We ran r²SCAN on an As substitutional on F (As_F) in rhombohedral AlF₃ and found that its distance between As and its nearest neighbor Al in the -2 charge state is 2.25 angstrom and its displacement of As from the lattice site in charge state -2 is 1.05 angstrom.

We ran DD-RSH-CAM on an As substitutional on O (As_O) in normal spinel MgAl₂O₄ and found that its distance between As and its nearest neighbor Al in the -1 charge state is 2.29 angstrom and its displacement of As from the lattice site in charge state -1 is 0.45 angstrom.